First-principles data

[PW6B95-D3(BJ)//ωB97X-D3(BJ)] ligand redistribution GeH(CH3)3(g) + Al(CH3)3(g) → Ge(CH3)4(g) + AlH(CH3)2(g) (remark: not checked against measurements): singlet TS enthalpy relative to isolated reactants (T = 298 K) = 87.8 kJ mol⁻¹
[PBE0-D3(BJ)//ωB97X-D3(BJ)] ligand redistribution Sn(CH3)2Cl2(g) + Al(CH3)3(g) → Sn(CH3)3Cl(g) + Al(CH3)2Cl(g) (remark: not checked against measurements): singlet TS enthalpy relative to isolated reactants (T = 298 K) = 1.2 kJ mol⁻¹